Within GGA-PBEsol, LiTiO2 (#141) is found to have a mean linear thermal expansion coefficient at 300 K (full QHA, PBEsol) of 13.8 ppm/°C, a fraction of the positive contribution to thermal expansion canceled by modes with negative Grüneisen parameters at 300 K (PBEsol) of 0.00 %, a min. CLTE over all directions (PBEsol, T = 300 K) of 10.7 ppm/°C and a CLTE along the direction of greatest expansion (PBEsol, 300 K) of 17.4 ppm/°C.
Within GGA-PBEsol, KNa4Ca4(AsO4)4F (#82) is found to have a mean linear thermal expansion coefficient at 300 K (full QHA, PBEsol) of 21.5 ppm/°C and a fraction of the positive contribution to thermal expansion canceled by modes with negative Grüneisen parameters at 300 K (PBEsol) of 0.00 %.
Within GGA-PBEsol, ScSbO4 (#65) is found to have a mean linear thermal expansion coefficient at 300 K (full QHA, PBEsol) of 4.5 ppm/°C and a fraction of the positive contribution to thermal expansion canceled by modes with negative Grüneisen parameters at 300 K (PBEsol) of 14 %.